{"formula": "NbPd4Zn5", "sg": "P4/mmm", "xc": "r2SCAN", "width of the photon-energy range with hyperbolic dispersion [eV]": 0.00, "interband ε_2 averaged over 800–2500 nm": 43}
{"formula": "Y3RhGa3Ge2", "sg": "P-62m", "xc": "r2SCAN", "number of 4d electrons per yttrium atom in filled states": 2.1, "mean energy of the filled yttrium 4d states measured from the Fermi level [eV]": -2.88, "number of 4d electrons per rhodium atom in filled states": 8.3, "mean energy of the filled rhodium 4d states measured from the Fermi level [eV]": -3.03, "number of 4s electrons per gallium atom in filled states": 1.1, "mean energy of the filled gallium 4s states measured from the Fermi level [eV]": -7.17}
{"formula": "AgAlP2S6", "sg": "Fdd2", "xc": "r2SCAN", "average Bader volume of Ag [Å^3]": 20.4, "average Bader volume of Al [Å^3]": 4.8, "average Bader volume of P [Å^3]": 10.7, "average Bader volume of S [Å^3]": 29.2}
{"formula": "C28H26Cu2N6S4", "sg": "P-1", "xc": "r²SCAN+rVV10", "B/G": 2.65, "longitudinal wave velocity [km/s]": 3.81, "transverse speed of sound [km/s]": 1.91, "mean sound velocity v_m [km/s]": 2.14, "T_Debye [K]": 292, "κ_ph,min [W m-1 K-1]": 0.89}